Relaxed structures from a DFT study of S on C's site at the threading edge (a-type) dislocation in SiC (P63mc)

They can include metastable forms and reference structures, such as a clean host or a free molecule. Learned potentials proposed many of the starting structures, and made any amorphous part.

The defect in the perfect supercell (C239SSi240, charge +1, net moment 1 μB), relaxed in r2SCAN:
480
Lattice="15.3883 -15.992 0 15.3883 15.992 0 0 0 10.0766" pbc="T T T"
Si 12.307 -10.65 0.003
Si 18.47 -10.65 0.003
Si 10.77 -7.992 0
Si 13.848 -7.991 -0.001
Si 16.928 -7.991 -0.001
Si 20.006 -7.992 0
Si 15.388 -5.328 -0.001
Si 4.621 2.67 0.001
Si 26.155 2.671 0.001
Si 6.157 5.333 0
Si 24.619 5.333 0
S 15.388 -15.946 1.882
C 13.794 -13.299 1.859
C 16.982 -13.299 1.859
C 12.305 -10.645 1.89
C 15.388 -10.633 1.874
C 18.472 -10.645 1.89
C 7.694 -7.998 1.887
C 10.768 -7.989 1.887
C 13.845 -7.986 1.888
C 16.931 -7.986 1.888
C 20.008 -7.989 1.887
C 6.159 -5.336 1.887
C 9.233 -5.329 1.887
C 12.31 -5.326 1.887
C 15.388 -5.327 1.887
C 18.467 -5.326 1.887
C 21.543 -5.329 1.887
C 24.618 -5.336 1.887
C 4.627 -2.674 1.886
C 7.699 -2.666 1.887
C 10.774 -2.664 1.887
C 13.85 -2.664 1.887
C 16.927 -2.664 1.887
C 20.003 -2.664 1.887
C 23.077 -2.666 1.887
C 26.15 -2.674 1.885
C 3.116 -0.004 1.883
C 6.174 0.001 1.885
C 9.24 0 1.887
C 12.313 0 1.887
C 15.388 0 1.887
C 18.463 0 1.887
C 21.537 0 1.887
C 24.603 0.001 1.885
C 27.66 -0.004 1.883
C 4.628 2.667 1.89
C 7.7 2.665 1.887
C 10.774 2.665 1.887
C 13.85 2.664 1.887
C 16.926 2.664 1.887
C 20.002 2.665 1.887
C 23.077 2.665 1.887
C 26.149 2.667 1.89
C 6.158 5.332 1.888
C 9.234 5.328 1.887
C 12.311 5.328 1.887
C 15.388 5.327 1.887
C 18.465 5.328 1.887
C 21.543 5.328 1.887
C 24.619 5.332 1.888
C 7.694 7.994 1.887
C 10.769 7.988 1.886
C 13.849 7.99 1.886
C 16.927 7.99 1.886
C 20.007 7.988 1.886
C 12.303 10.641 1.884
C 18.473 10.641 1.884
C 15.388 10.654 1.887
C 13.833 13.289 1.881
C 16.943 13.289 1.881
Si 13.857 -11.522 2.523
Si 16.919 -11.522 2.523
Si 9.233 -8.883 2.518
Si 12.306 -8.872 2.518
Si 15.388 -8.865 2.512
Si 18.47 -8.872 2.518
Si 21.543 -8.883 2.518
Si 7.699 -6.223 2.518
Si 10.773 -6.215 2.518
Si 13.848 -6.212 2.519
Si 16.928 -6.212 2.519
Si 20.004 -6.215 2.518
Si 23.077 -6.223 2.518
Si 6.17 -3.563 2.517
Si 9.239 -3.554 2.518
Si 12.313 -3.552 2.518
Si 15.388 -3.551 2.518
Si 18.464 -3.552 2.518
Si 21.538 -3.555 2.518
Si 24.607 -3.563 2.517
Si 4.663 -0.898 2.518
Si 7.71 -0.89 2.518
Si 10.778 -0.889 2.518
Si 13.851 -0.888 2.518
Si 16.925 -0.888 2.518
Si 19.999 -0.889 2.518
Si 23.066 -0.89 2.518
Si 26.114 -0.898 2.518
Si 3.097 1.786 2.519
Si 6.167 1.781 2.519
Si 9.239 1.777 2.518
Si 12.313 1.776 2.518
Si 15.388 1.775 2.518
Si 18.463 1.776 2.518
Si 21.538 1.777 2.518
Si 24.609 1.781 2.519
Si 27.68 1.787 2.519
Si 7.696 4.443 2.518
Si 10.773 4.44 2.518
Si 13.85 4.438 2.518
Si 16.927 4.438 2.518
Si 20.004 4.44 2.518
Si 23.081 4.443 2.518
Si 4.618 4.451 2.519
Si 26.159 4.451 2.519
Si 9.23 7.102 2.518
Si 12.309 7.101 2.518
Si 15.388 7.1 2.518
Si 18.468 7.101 2.518
Si 21.546 7.102 2.518
Si 10.761 9.758 2.518
Si 13.846 9.759 2.519
Si 16.93 9.759 2.519
Si 20.015 9.758 2.518
Si 12.281 12.399 2.517
Si 15.388 12.416 2.526
Si 18.496 12.399 2.517
Si 1.761 -1.02 2.596
Si 29.015 -1.02 2.597
Si 15.388 -13.752 2.658
C 13.841 -11.536 4.418
C 16.935 -11.536 4.418
C 9.233 -8.884 4.413
C 12.308 -8.876 4.413
C 15.388 -8.877 4.41
C 18.468 -8.876 4.413
C 21.543 -8.884 4.413
C 7.697 -6.221 4.413
C 10.772 -6.216 4.413
C 13.849 -6.215 4.413
C 16.927 -6.215 4.413
C 20.005 -6.216 4.413
C 23.08 -6.221 4.413
C 6.161 -3.558 4.412
C 9.235 -3.554 4.413
C 12.311 -3.552 4.413
C 15.388 -3.552 4.413
C 18.465 -3.552 4.413
C 21.541 -3.554 4.413
C 24.616 -3.558 4.412
C 1.56 -0.903 4.431
C 4.628 -0.892 4.411
C 7.7 -0.89 4.413
C 10.774 -0.889 4.413
C 13.85 -0.888 4.413
C 16.926 -0.888 4.413
C 20.002 -0.889 4.413
C 23.077 -0.89 4.412
C 26.148 -0.892 4.411
C 29.216 -0.903 4.431
C 3.079 1.778 4.413
C 6.159 1.776 4.413
C 9.235 1.776 4.413
C 12.312 1.776 4.413
C 15.388 1.776 4.413
C 18.465 1.776 4.413
C 21.541 1.776 4.413
C 24.617 1.776 4.413
C 27.697 1.778 4.413
C 4.619 4.445 4.414
C 7.695 4.442 4.413
C 10.772 4.441 4.413
C 13.85 4.44 4.413
C 16.927 4.44 4.413
C 20.004 4.441 4.413
C 23.081 4.442 4.413
C 26.158 4.445 4.414
C 9.231 7.105 4.413
C 12.31 7.105 4.412
C 15.388 7.104 4.412
C 18.467 7.105 4.412
C 21.545 7.105 4.413
C 10.768 9.767 4.412
C 13.848 9.768 4.413
C 16.929 9.768 4.413
C 20.009 9.767 4.412
C 12.303 12.428 4.41
C 15.388 12.434 4.416
C 18.474 12.428 4.41
C 15.388 -14.19 4.452
Si 15.388 -10.65 5.036
Si 12.302 -10.648 5.039
Si 18.474 -10.648 5.039
Si 7.695 -7.998 5.037
Si 10.77 -7.991 5.037
Si 13.849 -7.99 5.036
Si 16.927 -7.99 5.036
Si 20.006 -7.991 5.037
Si 6.16 -5.336 5.037
Si 9.235 -5.33 5.037
Si 12.311 -5.328 5.037
Si 15.388 -5.327 5.037
Si 18.465 -5.328 5.037
Si 21.541 -5.33 5.037
Si 24.616 -5.336 5.037
Si 4.628 -2.672 5.036
Si 7.701 -2.667 5.037
Si 10.775 -2.665 5.037
Si 13.85 -2.664 5.037
Si 16.926 -2.664 5.037
Si 20.001 -2.665 5.037
Si 23.075 -2.667 5.037
Si 26.148 -2.672 5.036
Si 0 0.002 5.02
Si 3.107 0.008 5.045
Si 6.169 0.002 5.038
Si 9.24 0 5.037
Si 12.313 0 5.037
Si 15.388 0 5.037
Si 18.463 0 5.037
Si 21.537 0 5.037
Si 24.607 0.002 5.038
Si 27.67 0.008 5.045
Si 4.626 2.672 5.036
Si 7.7 2.667 5.037
Si 10.775 2.664 5.037
Si 13.85 2.663 5.037
Si 16.926 2.663 5.037
Si 20.002 2.664 5.037
Si 23.076 2.667 5.037
Si 26.15 2.672 5.036
Si 6.159 5.333 5.037
Si 9.234 5.328 5.037
Si 12.311 5.326 5.037
Si 15.388 5.326 5.037
Si 18.465 5.326 5.037
Si 21.542 5.329 5.037
Si 24.618 5.333 5.037
Si 7.693 7.994 5.037
Si 10.769 7.989 5.037
Si 13.849 7.987 5.037
Si 16.928 7.987 5.037
Si 20.007 7.989 5.037
Si 12.304 10.647 5.038
Si 15.388 10.646 5.037
Si 18.472 10.647 5.038
Si 13.839 13.298 5.046
Si 16.937 13.298 5.046
Si 13.831 -13.3 5.055
Si 16.945 -13.3 5.055
C 13.841 -13.314 6.931
C 16.935 -13.314 6.931
C 12.305 -10.655 6.927
C 15.388 -10.656 6.926
C 18.471 -10.655 6.926
C 7.694 -7.997 6.925
C 10.77 -7.993 6.926
C 13.849 -7.993 6.925
C 16.927 -7.993 6.925
C 20.006 -7.993 6.926
C 6.157 -5.333 6.925
C 9.233 -5.33 6.925
C 12.311 -5.329 6.926
C 15.388 -5.329 6.926
C 18.466 -5.329 6.926
C 21.543 -5.33 6.925
C 24.619 -5.333 6.925
C 4.62 -2.669 6.924
C 7.696 -2.666 6.925
C 10.773 -2.665 6.925
C 13.85 -2.665 6.926
C 16.927 -2.665 6.926
C 20.004 -2.665 6.925
C 23.08 -2.666 6.925
C 26.156 -2.669 6.924
C 3.091 -0.003 6.922
C 6.16 -0.001 6.926
C 9.236 -0.001 6.925
C 12.312 0 6.925
C 15.388 0 6.925
C 18.465 0 6.925
C 21.541 -0.001 6.925
C 24.616 -0.001 6.926
C 27.686 -0.003 6.922
C 4.621 2.667 6.925
C 7.697 2.665 6.925
C 10.773 2.664 6.925
C 13.85 2.664 6.925
C 16.927 2.664 6.925
C 20.003 2.664 6.925
C 23.08 2.665 6.925
C 26.156 2.667 6.925
C 6.157 5.332 6.926
C 9.234 5.329 6.925
C 12.311 5.328 6.925
C 15.388 5.328 6.925
C 18.466 5.328 6.925
C 21.543 5.329 6.925
C 24.619 5.332 6.926
C 7.694 7.995 6.925
C 10.77 7.992 6.925
C 13.849 7.992 6.925
C 16.927 7.992 6.925
C 20.006 7.992 6.925
C 12.308 10.655 6.925
C 15.388 10.655 6.926
C 18.469 10.655 6.925
C 13.841 13.314 6.923
C 16.935 13.314 6.923
C 15.388 15.988 6.915
Si 1.563 0.901 7.518
Si 29.214 0.901 7.518
Si 15.388 14.186 7.518
Si 12.296 -12.424 7.559
Si 15.388 -12.425 7.557
Si 18.48 -12.424 7.559
Si 10.767 -9.767 7.559
Si 13.846 -9.766 7.557
Si 16.931 -9.766 7.557
Si 20.01 -9.767 7.559
Si 9.232 -7.106 7.557
Si 12.31 -7.104 7.557
Si 15.388 -7.104 7.557
Si 18.467 -7.104 7.557
Si 21.544 -7.106 7.557
Si 4.621 -4.449 7.555
Si 7.697 -4.444 7.556
Si 10.773 -4.441 7.557
Si 13.85 -4.441 7.557
Si 16.927 -4.441 7.557
Si 20.003 -4.441 7.557
Si 23.079 -4.444 7.556
Si 26.155 -4.449 7.555
Si 3.088 -1.783 7.552
Si 6.163 -1.778 7.556
Si 9.237 -1.777 7.556
Si 12.312 -1.777 7.557
Si 15.388 -1.777 7.557
Si 18.464 -1.777 7.557
Si 21.539 -1.777 7.556
Si 24.613 -1.778 7.556
Si 27.688 -1.783 7.552
Si 4.631 0.894 7.557
Si 7.702 0.89 7.556
Si 10.776 0.888 7.557
Si 13.851 0.887 7.557
Si 16.926 0.887 7.557
Si 20.001 0.888 7.557
Si 23.074 0.89 7.556
Si 26.145 0.894 7.557
Si 6.162 3.557 7.558
Si 9.237 3.553 7.557
Si 12.312 3.551 7.557
Si 15.388 3.55 7.557
Si 18.464 3.551 7.556
Si 21.54 3.553 7.557
Si 24.614 3.557 7.558
Si 7.696 6.219 7.557
Si 10.772 6.215 7.556
Si 13.849 6.213 7.556
Si 16.927 6.213 7.556
Si 20.004 6.215 7.556
Si 23.08 6.219 7.557
Si 9.231 8.881 7.556
Si 12.308 8.875 7.556
Si 15.388 8.874 7.556
Si 18.468 8.875 7.556
Si 21.545 8.881 7.556
Si 13.845 11.532 7.556
Si 16.931 11.532 7.556
C 12.302 -12.431 9.448
C 18.474 -12.431 9.448
C 13.845 -9.769 9.449
C 16.931 -9.769 9.449
C 3.082 -1.782 9.448
C 27.695 -1.782 9.448
C 1.559 0.895 9.416
C 29.218 0.895 9.416
C 12.31 8.878 9.45
C 18.466 8.878 9.45
C 15.388 14.186 9.419
C 15.388 -12.435 9.452
C 10.768 -9.769 9.452
C 20.009 -9.769 9.452
C 9.231 -7.106 9.451
C 12.309 -7.105 9.451
C 15.388 -7.106 9.451
C 18.467 -7.105 9.451
C 21.545 -7.106 9.451
C 4.618 -4.447 9.45
C 7.694 -4.443 9.451
C 10.771 -4.441 9.451
C 13.849 -4.441 9.451
C 16.927 -4.441 9.451
C 20.005 -4.441 9.451
C 23.082 -4.443 9.451
C 26.159 -4.447 9.45
C 6.158 -1.778 9.45
C 9.234 -1.777 9.451
C 12.311 -1.777 9.451
C 15.388 -1.777 9.451
C 18.465 -1.777 9.451
C 21.542 -1.777 9.451
C 24.618 -1.778 9.45
C 4.621 0.889 9.452
C 7.698 0.889 9.45
C 10.774 0.888 9.451
C 13.85 0.888 9.451
C 16.926 0.888 9.451
C 20.003 0.888 9.451
C 23.078 0.889 9.45
C 26.155 0.889 9.452
C 6.158 3.554 9.452
C 9.235 3.553 9.451
C 12.312 3.552 9.451
C 15.388 3.552 9.451
C 18.465 3.552 9.451
C 21.541 3.553 9.451
C 24.618 3.554 9.452
C 7.696 6.218 9.451
C 10.772 6.216 9.451
C 13.85 6.216 9.451
C 16.927 6.216 9.451
C 20.004 6.216 9.451
C 23.08 6.218 9.451
C 9.233 8.882 9.451
C 15.388 8.88 9.451
C 21.543 8.882 9.451
C 13.848 11.541 9.451
C 16.929 11.541 9.451
Si 15.388 15.989 9.777
Si 13.838 -13.31 10.061
Si 16.938 -13.31 10.061
Si 15.388 -10.643 10.073
Si 7.695 -7.997 10.075
Si 6.161 -5.336 10.074
Si 9.235 -5.33 10.075
Si 12.311 -5.328 10.075
Si 18.465 -5.328 10.075
Si 21.541 -5.331 10.075
Si 24.616 -5.336 10.074
Si 4.629 -2.674 10.072
Si 7.7 -2.667 10.074
Si 10.775 -2.665 10.075
Si 13.85 -2.665 10.075
Si 16.926 -2.665 10.075
Si 20.002 -2.665 10.075
Si 23.076 -2.667 10.074
Si 26.148 -2.674 10.072
Si 3.095 -0.006 10.062
Si 6.167 -0.001 10.072
Si 9.239 0 10.075
Si 12.313 -0.001 10.075
Si 15.388 -0.001 10.075
Si 18.463 -0.001 10.075
Si 21.538 0 10.075
Si 24.61 -0.001 10.072
Si 27.682 -0.006 10.062
Si 7.699 2.666 10.075
Si 10.774 2.664 10.075
Si 13.85 2.663 10.075
Si 16.926 2.663 10.075
Si 20.002 2.664 10.075
Si 23.078 2.666 10.075
Si 9.234 5.329 10.075
Si 12.311 5.327 10.075
Si 15.388 5.326 10.075
Si 18.466 5.327 10.075
Si 21.543 5.329 10.075
Si 7.693 7.995 10.075
Si 10.769 7.99 10.074
Si 13.848 7.988 10.074
Si 16.928 7.988 10.074
Si 20.007 7.99 10.074
Si 12.303 10.649 10.072
Si 18.473 10.649 10.072
Si 15.388 10.651 10.075
Si 13.834 13.311 10.061
Si 16.942 13.311 10.061

The defect in the perfect supercell (C239SSi240, charge +2), relaxed in r2SCAN:
480
Lattice="15.3883 -15.992 0 15.3883 15.992 0 0 0 10.0766" pbc="T T T"
Si 13.828 -13.314 0.007
Si 12.301 -10.652 0
Si 15.369 -10.608 0
Si 18.485 -10.608 0
Si 7.697 -8.001 -0.001
Si 10.771 -7.993 -0.001
Si 13.844 -7.977 0
Si 16.927 -7.975 0
Si 20.011 -7.978 -0.001
Si 6.167 -5.346 -0.001
Si 9.239 -5.333 -0.001
Si 12.312 -5.325 -0.001
Si 15.388 -5.321 -0.001
Si 18.466 -5.321 -0.001
Si 21.543 -5.325 -0.001
Si 24.616 -5.334 -0.001
Si 4.653 -2.71 0
Si 7.712 -2.675 0
Si 10.78 -2.666 -0.001
Si 13.853 -2.662 -0.001
Si 16.927 -2.661 -0.001
Si 20.002 -2.662 -0.001
Si 23.075 -2.666 -0.001
Si 26.143 -2.675 0
Si 6.212 -0.01 0
Si 9.253 -0.002 -0.001
Si 12.319 0.001 -0.001
Si 15.39 0.002 -0.001
Si 18.464 0.002 -0.001
Si 21.536 0.001 -0.001
Si 24.601 -0.002 0
Si 27.643 -0.01 0
Si 4.638 2.678 0.007
Si 7.708 2.669 0
Si 23.076 2.666 -0.001
Si 26.147 2.669 0
Si 6.165 5.34 0
Si 9.238 5.332 -0.001
Si 24.617 5.332 -0.001
Si 7.696 7.999 -0.001
Si 16.927 7.988 -0.001
Si 12.299 10.646 -0.001
Si 15.386 10.647 0
Si 18.469 10.647 0
Si 13.813 13.282 0
Si 16.927 13.301 0.007
Si 16.927 -13.04 0.093
Si 3.326 -0.144 0.092
Si 30.528 -0.144 0.093
C 13.843 -13.323 1.886
C 16.927 -13.305 1.912
C 12.309 -10.659 1.887
C 15.384 -10.65 1.888
C 18.47 -10.65 1.888
C 7.695 -7.998 1.887
C 10.772 -7.995 1.887
C 13.847 -7.99 1.887
C 16.927 -7.989 1.888
C 20.007 -7.99 1.887
C 6.159 -5.337 1.887
C 9.235 -5.332 1.887
C 12.311 -5.328 1.887
C 15.388 -5.327 1.888
C 18.466 -5.327 1.888
C 21.544 -5.328 1.887
C 24.619 -5.332 1.887
C 4.625 -2.675 1.887
C 7.7 -2.669 1.888
C 10.775 -2.665 1.887
C 13.851 -2.663 1.887
C 16.927 -2.663 1.887
C 20.004 -2.663 1.887
C 23.079 -2.665 1.888
C 26.154 -2.668 1.888
C 3.097 -0.011 1.912
C 6.168 -0.002 1.887
C 9.24 0 1.887
C 12.314 0.001 1.887
C 15.389 0.001 1.887
C 18.465 0.001 1.887
C 21.541 0.001 1.887
C 24.614 0 1.887
C 27.687 -0.002 1.888
C 30.758 -0.011 1.912
C 4.623 2.669 1.886
C 7.698 2.666 1.887
C 10.774 2.666 1.887
C 13.851 2.666 1.887
C 16.927 2.666 1.887
C 20.004 2.666 1.887
C 23.08 2.666 1.887
C 26.157 2.666 1.887
C 6.158 5.333 1.887
C 9.234 5.33 1.887
C 12.311 5.33 1.887
C 15.389 5.33 1.887
C 18.466 5.33 1.887
C 21.543 5.33 1.887
C 24.621 5.33 1.887
C 7.695 7.997 1.887
C 10.771 7.994 1.887
C 13.849 7.994 1.887
C 16.927 7.994 1.887
C 20.006 7.994 1.887
C 12.307 10.655 1.887
C 15.387 10.657 1.887
C 18.467 10.657 1.887
C 13.842 13.317 1.887
C 16.927 13.318 1.886
Si 15.366 -14.203 2.516
Si 13.841 -11.537 2.52
Si 16.927 -11.501 2.539
Si 9.233 -8.885 2.519
Si 12.308 -8.877 2.519
Si 15.385 -8.864 2.521
Si 18.47 -8.864 2.521
Si 21.547 -8.877 2.519
Si 7.7 -6.225 2.519
Si 10.775 -6.218 2.519
Si 13.849 -6.21 2.52
Si 16.927 -6.208 2.52
Si 20.005 -6.21 2.52
Si 23.08 -6.218 2.519
Si 6.171 -3.568 2.521
Si 9.243 -3.558 2.52
Si 12.315 -3.551 2.519
Si 21.54 -3.551 2.519
Si 24.612 -3.558 2.52
Si 15.39 -3.548 2.519
Si 18.465 -3.548 2.519
Si 1.539 -0.914 2.516
Si 4.659 -0.913 2.539
Si 7.715 -0.895 2.521
Si 10.782 -0.889 2.519
Si 13.854 -0.887 2.519
Si 16.927 -0.886 2.519
Si 20.001 -0.887 2.519
Si 23.073 -0.889 2.519
Si 26.14 -0.895 2.521
Si 29.196 -0.913 2.539
Si 3.1 1.789 2.516
Si 6.172 1.778 2.52
Si 9.243 1.777 2.519
Si 12.316 1.777 2.519
Si 15.39 1.777 2.519
Si 18.465 1.777 2.519
Si 21.539 1.777 2.519
Si 24.612 1.777 2.519
Si 27.683 1.778 2.521
Si 7.701 4.445 2.519
Si 10.775 4.442 2.519
Si 13.851 4.441 2.519
Si 16.927 4.441 2.519
Si 20.004 4.441 2.519
Si 23.079 4.442 2.519
Si 26.154 4.445 2.519
Si 4.625 4.455 2.52
Si 9.233 7.107 2.519
Si 12.31 7.104 2.519
Si 15.388 7.103 2.519
Si 18.466 7.103 2.519
Si 21.544 7.104 2.519
Si 10.766 9.767 2.519
Si 13.845 9.765 2.519
Si 16.927 9.764 2.519
Si 20.009 9.765 2.519
Si 12.295 12.424 2.521
Si 15.381 12.423 2.52
Si 18.473 12.423 2.52
C 15.386 -14.214 4.402
C 13.85 -11.548 4.414
C 16.927 -11.529 4.415
C 9.234 -8.885 4.413
C 12.311 -8.883 4.413
C 15.387 -8.877 4.414
C 18.467 -8.877 4.414
C 21.543 -8.883 4.413
C 7.698 -6.222 4.413
C 10.774 -6.219 4.413
C 13.85 -6.215 4.413
C 16.927 -6.214 4.413
C 20.005 -6.215 4.413
C 23.081 -6.219 4.413
C 6.162 -3.559 4.414
C 9.237 -3.555 4.413
C 12.313 -3.553 4.413
C 15.389 -3.551 4.413
C 18.465 -3.551 4.413
C 21.542 -3.553 4.413
C 24.617 -3.555 4.413
C 1.539 -0.892 4.402
C 4.635 -0.9 4.415
C 7.702 -0.891 4.414
C 10.776 -0.889 4.413
C 13.851 -0.887 4.413
C 16.927 -0.887 4.413
C 20.003 -0.887 4.413
C 23.078 -0.889 4.413
C 26.152 -0.891 4.414
C 29.219 -0.9 4.415
C 3.08 1.778 4.402
C 6.158 1.775 4.414
C 9.235 1.776 4.413
C 12.312 1.777 4.413
C 15.389 1.778 4.413
C 18.466 1.778 4.413
C 21.543 1.777 4.413
C 24.619 1.776 4.413
C 27.697 1.776 4.414
C 4.616 4.444 4.414
C 7.695 4.442 4.413
C 10.772 4.442 4.413
C 13.85 4.442 4.413
C 16.927 4.442 4.413
C 20.005 4.442 4.413
C 23.082 4.442 4.413
C 26.16 4.442 4.413
C 9.232 7.107 4.413
C 12.31 7.107 4.413
C 15.388 7.107 4.413
C 18.466 7.107 4.413
C 21.545 7.107 4.413
C 10.768 9.77 4.413
C 13.848 9.771 4.413
C 16.927 9.771 4.413
C 20.007 9.771 4.413
C 12.304 12.433 4.414
C 15.386 12.436 4.414
C 18.468 12.436 4.414
Si 13.839 -13.321 5.032
Si 16.927 -13.303 4.992
Si 12.303 -10.655 5.036
Si 15.38 -10.644 5.037
Si 18.475 -10.644 5.037
Si 7.694 -7.999 5.037
Si 10.77 -7.994 5.037
Si 13.846 -7.986 5.037
Si 16.927 -7.984 5.037
Si 20.009 -7.986 5.037
Si 6.161 -5.34 5.037
Si 9.236 -5.333 5.037
Si 12.311 -5.327 5.037
Si 15.388 -5.324 5.037
Si 18.466 -5.324 5.037
Si 21.543 -5.327 5.037
Si 24.618 -5.333 5.037
Si 4.627 -2.682 5.037
Si 7.704 -2.67 5.037
Si 10.777 -2.665 5.037
Si 13.852 -2.662 5.037
Si 16.927 -2.661 5.037
Si 20.003 -2.662 5.037
Si 23.077 -2.665 5.037
Si 26.151 -2.67 5.037
Si 3.099 -0.013 4.992
Si 6.175 -0.001 5.037
Si 9.244 0 5.037
Si 12.316 0.001 5.037
Si 15.39 0.002 5.037
Si 18.465 0.002 5.037
Si 21.538 0.001 5.037
Si 24.61 0 5.037
Si 27.679 -0.001 5.037
Si 30.755 -0.013 4.992
Si 4.628 2.671 5.032
Si 7.704 2.668 5.036
Si 10.778 2.666 5.037
Si 13.852 2.665 5.037
Si 16.927 2.665 5.037
Si 20.002 2.665 5.037
Si 23.077 2.666 5.037
Si 26.15 2.668 5.036
Si 6.163 5.337 5.036
Si 9.238 5.332 5.037
Si 12.313 5.329 5.037
Si 15.389 5.328 5.037
Si 18.465 5.328 5.037
Si 21.541 5.329 5.037
Si 24.617 5.332 5.037
Si 7.696 7.998 5.037
Si 10.772 7.993 5.037
Si 13.849 7.99 5.037
Si 16.927 7.989 5.037
Si 20.005 7.991 5.037
Si 12.306 10.652 5.037
Si 15.387 10.651 5.036
Si 18.468 10.651 5.036
Si 13.839 13.309 5.037
Si 16.927 13.314 5.032
C 13.849 -13.326 6.929
C 16.927 -13.304 6.892
C 12.31 -10.66 6.925
C 15.387 -10.653 6.925
C 18.467 -10.654 6.925
C 7.696 -7.997 6.925
C 10.773 -7.995 6.926
C 13.849 -7.991 6.925
C 16.927 -7.99 6.926
C 20.005 -7.991 6.925
C 6.159 -5.334 6.925
C 9.236 -5.332 6.926
C 12.312 -5.329 6.925
C 15.388 -5.327 6.926
C 18.466 -5.327 6.926
C 21.543 -5.329 6.925
C 24.619 -5.332 6.926
C 4.623 -2.67 6.925
C 7.699 -2.668 6.926
C 10.775 -2.665 6.925
C 13.851 -2.664 6.926
C 16.927 -2.663 6.926
C 20.004 -2.664 6.926
C 23.08 -2.665 6.926
C 26.155 -2.668 6.926
C 3.097 -0.012 6.892
C 6.163 -0.003 6.925
C 9.238 -0.001 6.925
C 12.313 0 6.925
C 15.389 0.001 6.925
C 18.465 0.001 6.925
C 21.541 0 6.925
C 24.616 -0.001 6.925
C 27.692 -0.003 6.925
C 30.757 -0.012 6.892
C 4.617 2.666 6.929
C 7.696 2.665 6.925
C 10.774 2.665 6.925
C 13.85 2.666 6.925
C 16.927 2.666 6.925
C 20.004 2.666 6.925
C 23.081 2.665 6.926
C 26.158 2.665 6.925
C 6.156 5.332 6.925
C 9.234 5.331 6.925
C 12.311 5.33 6.925
C 15.389 5.33 6.925
C 18.466 5.33 6.925
C 21.544 5.33 6.925
C 24.621 5.331 6.925
C 7.694 7.997 6.926
C 10.771 7.994 6.925
C 13.849 7.994 6.925
C 16.927 7.994 6.925
C 20.006 7.995 6.925
C 12.307 10.658 6.925
C 15.388 10.659 6.925
C 18.467 10.659 6.925
C 13.843 13.322 6.925
C 16.927 13.325 6.929
Si 1.539 0.888 7.256
Si 15.376 -12.42 7.54
Si 18.478 -12.42 7.54
Si 3.087 -1.797 7.54
Si 4.639 0.89 7.54
Si 29.216 0.89 7.54
Si 15.379 14.195 7.54
Si 12.298 -12.431 7.555
Si 10.766 -9.769 7.556
Si 13.841 -9.76 7.554
Si 16.927 -9.758 7.554
Si 20.014 -9.76 7.554
Si 9.233 -7.108 7.557
Si 12.308 -7.101 7.556
Si 15.387 -7.098 7.557
Si 18.468 -7.098 7.557
Si 21.547 -7.102 7.557
Si 4.622 -4.457 7.554
Si 7.7 -4.447 7.556
Si 10.774 -4.441 7.557
Si 13.85 -4.438 7.557
Si 16.927 -4.437 7.557
Si 20.004 -4.438 7.557
Si 23.08 -4.441 7.557
Si 26.155 -4.448 7.556
Si 6.168 -1.784 7.554
Si 9.242 -1.778 7.556
Si 12.315 -1.775 7.557
Si 15.39 -1.774 7.557
Si 18.465 -1.774 7.557
Si 21.54 -1.775 7.557
Si 24.613 -1.778 7.557
Si 27.686 -1.784 7.554
Si 7.71 0.89 7.554
Si 10.78 0.889 7.556
Si 13.853 0.889 7.557
Si 16.927 0.889 7.557
Si 20.001 0.889 7.557
Si 23.074 0.889 7.556
Si 26.145 0.89 7.554
Si 6.168 3.561 7.555
Si 9.241 3.556 7.556
Si 12.315 3.554 7.557
Si 15.39 3.553 7.557
Si 18.465 3.553 7.557
Si 21.54 3.554 7.557
Si 24.614 3.556 7.556
Si 7.7 6.223 7.556
Si 10.775 6.218 7.557
Si 13.851 6.215 7.557
Si 16.927 6.214 7.557
Si 20.004 6.215 7.557
Si 23.08 6.218 7.557
Si 9.233 8.884 7.557
Si 12.309 8.878 7.556
Si 15.388 8.876 7.556
Si 18.466 8.876 7.556
Si 21.546 8.878 7.556
Si 13.844 11.535 7.554
Si 16.927 11.535 7.555
C 15.369 -12.406 9.447
C 18.485 -12.406 9.447
C 13.837 -9.757 9.449
C 20.017 -9.757 9.449
C 4.624 -4.462 9.449
C 3.096 -1.81 9.447
S 1.539 0.888 9.449
C 4.654 0.889 9.447
C 7.714 0.892 9.449
C 26.14 0.892 9.449
C 29.2 0.889 9.447
C 6.159 3.556 9.45
C 13.843 11.53 9.449
C 16.927 11.545 9.45
C 15.37 14.182 9.447
C 12.307 -12.436 9.45
C 10.769 -9.772 9.451
C 16.927 -9.761 9.451
C 9.233 -7.109 9.451
C 12.307 -7.102 9.451
C 15.387 -7.102 9.451
C 18.468 -7.102 9.451
C 21.547 -7.102 9.451
C 7.697 -4.446 9.451
C 10.773 -4.441 9.451
C 13.849 -4.439 9.451
C 16.927 -4.439 9.451
C 20.005 -4.439 9.451
C 23.082 -4.441 9.451
C 26.157 -4.446 9.451
C 6.165 -1.783 9.451
C 9.238 -1.777 9.451
C 12.313 -1.776 9.451
C 15.389 -1.775 9.451
C 18.465 -1.775 9.451
C 21.541 -1.776 9.451
C 24.616 -1.777 9.451
C 27.69 -1.783 9.451
C 10.779 0.89 9.451
C 13.852 0.889 9.451
C 16.927 0.889 9.451
C 20.002 0.889 9.451
C 23.075 0.89 9.451
C 9.236 3.555 9.451
C 12.312 3.554 9.451
C 15.389 3.554 9.451
C 18.466 3.554 9.451
C 21.542 3.554 9.451
C 24.618 3.555 9.451
C 7.697 6.22 9.451
C 10.773 6.217 9.451
C 13.85 6.217 9.451
C 16.927 6.217 9.451
C 20.004 6.217 9.451
C 23.082 6.217 9.451
C 9.233 8.883 9.451
C 12.308 8.877 9.451
C 15.389 8.88 9.451
C 18.466 8.88 9.451
C 21.546 8.878 9.451
Si 10.779 2.666 10.075
Si 13.852 2.665 10.075
Si 16.927 2.665 10.075
Si 20.002 2.665 10.075
Si 12.313 5.329 10.075
Si 15.389 5.328 10.075
Si 18.466 5.327 10.075
Si 21.542 5.329 10.075
Si 10.77 7.991 10.075
Si 13.848 7.989 10.075
Si 20.006 7.99 10.075
